DFT results

Formula; Space group; Theory; Result
Au-In compound AuIn3; P4_2/mnm; SevenNet-0 (machine-learned potential); lowest zone-centre optic mode frequency (negative when imaginary) -27.68 1/cm
barium tin telluride (BaSnTe2); R-3m; WC; ΔHf -0.97 eV per atom